Formula & Space group & System & Theory & Remark & E$_{FS}$(NH$_{3}$ dissociation, adjacent fragments, r²SCAN) [eV] \\
\hline
HoP & Fm-3m & (100) surface & r2SCAN & on (100), N next to Ho, H to Ho and P & 0.48 \\
Ba-Cu-Ga compound Ba$_{2}$CuGa & R3m, No. 160 & (0001) face & r2SCAN & on (0001), N next to Ba, H to Ba and Ga & -0.83 \\
orthorhombic Ga$_3$Co$_2$Ho & Cmcm & (010) surface & r2SCAN & on (010), N next to Ga and Ho, H to Co and Ho & -1.44 \\
Ba-In compound BaIn$_{2}$ & Imma, No. 74 & (011) face & r2SCAN & on (011), N next to Ba, H to In & -0.05 \\
Ti-Nb-Al compound Ti$_{4}$Nb$_{3}$Al$_{9}$ & P4/mmm, No. 123 & (101) face & r2SCAN & on the Ti2NbAl5 side of (101), next to Nb and Ti & -2.08 \\
Ba-Cu-Sn compound BaCuSn$_{3}$ & Cmmm, No. 65 & (131) face & r2SCAN & on (131), N next to Ba, H to Sn & 0.19 \\
hafnium titanium nitride (Hf$_{2}$Ti$_{2}$N$_{3}$) & C2/m, No. 12 & (31$\bar{1}$) face & r2SCAN & on (31−1), next to Hf and Ti & -1.98 \\
Ba-Sr-Bi compound BaSrBi$_{3}$ & Pnna, No. 52 & (101) face & r2SCAN & on (101), N next to Ba and Sr, H to Bi & 0.17 \\
thorium iron carbide (ThFeC) & P4$_{2}$/mmc, No. 131 & (101) face & r2SCAN & on (101), N next to Fe, H to Fe and Th & -1.83 \\
(111)-oriented AuCu3-type ScIn$_{3}$ surface & Pm$\bar{3}$m, No. 221 & - & r2SCAN & on (111), N next to In and Sc, H to Sc & -0.23 \\
europium silicide (Eu$_{2}$Si) & Pnma, No. 62 & (001) face & r2SCAN & on (001), N next to Eu, H to Eu and Si & -1.51 \\
zirconium manganese silicide (ZrMnSi) & Pnma, No. 62 & (101) face & r2SCAN & on (101), next to Mn and Zr & -2.27 \\
manganese cobalt germanide (MnCoGe) & P6$_{3}$mc, No. 186 & (0001) face & r2SCAN & on the Mn side of (0001), N next to Mn, H to Co & -0.43 \\
strontium copper silicide (SrCu$_{4}$Si) & Cmmm, No. 65 & (110) face & r2SCAN & on the SrCu side of (110), N next to Sr, H to Cu & -1.64 \\
LaCu5Si3 & Cmcm & (113) surface & r2SCAN & on (113), N next to Cu and La, H to Cu and Si & -0.71 \\
Mg-Ti-Co compound MgTi$_{3}$Co$_{4}$ & R$\bar{3}$m, No. 166 & (11$\bar{2}$0) face & r2SCAN & on (11−20), N next to Ti, H to Co, Mg and Ti & -2.21 \\